{"formula": "Ta4CuGa", "sg": "I422", "case": "neutral vacant Ta site (Va_Ta), 24 atoms/cell", "xc": "SG4", "density of states N(E) averaged over approximately EF ± 0.4 eV [states/eV per atom]": 0.797}
{"formula": "Mg3NbCo8", "sg": "P3m1", "case": "Cd substituting for Mg (next to 12 Co, 3 Mg and 1 Nb), 1 in 9", "xc": "r2SCAN+rVV10", "density of states N(E) averaged over approximately EF ± 0.4 eV [states/eV per atom]": 0.841, "spin polarization near the Fermi level [%]": -48.83, "net μ_spin per cell [Bohr magnetons]": 37.12, "max. atomic spin moment ms [Bohr magnetons]": 1.867}
{"formula": "PdNi2B", "sg": "Cmcm", "case": "Ga replacing B (Ga_B), 1 in every 6 substituted", "xc": "LDA+U", "density of states N(E) averaged over approximately EF ± 0.4 eV [states/eV per atom]": 0.474}
{"formula": "Au7CuAl2", "sg": "I4/mmm", "case": "neutral Cu-on-Au antisite defect (Cu_Au) (11-fold site), 30 atoms/cell", "xc": "DFT-r2SCAN", "density of states N(E) averaged over approximately EF ± 0.4 eV [states/eV per atom]": 0.299}
{"formula": "ScMnGe", "sg": "P4/nmm", "case": "Fe replacing Mn (Fe_Mn), 1 in every 8 substituted", "xc": "DFT (LDA)", "density of states N(E) averaged over approximately EF ± 0.4 eV [states/eV per atom]": 0.878, "spin polarization near the Fermi level [%]": -9.66, "net μ_spin per cell [Bohr magnetons]": 15.25, "max. atomic spin moment ms [Bohr magnetons]": 1.972}
{"formula": "Pd5Si", "sg": "Cmcm", "case": "neutral vacant Pd site (Va_Pd) (next to 10 Pd and 3 Si), 36 atoms/cell", "xc": "HISS", "density of states N(E) averaged over approximately EF ± 0.4 eV [states/eV per atom]": 0.418}
{"formula": "Ru2Rh3CoAl6", "sg": "I4/mmm", "case": "neutral Ru-on-Rh antisite (site 2 of 2), 24-atom cell", "xc": "DFT-PBEsol", "density of states N(E) averaged over approximately EF ± 0.4 eV [states/eV per atom]": 0.379}
{"formula": "Hf3NbTi2C6", "sg": "C2/m", "case": "neutral Nb-on-Hf antisite defect (Nb_Hf) (site 1 of 2), 24 atoms/cell", "xc": "DFT-HSE06", "density of states N(E) averaged over approximately EF ± 0.4 eV [states/eV per atom]": 0.175}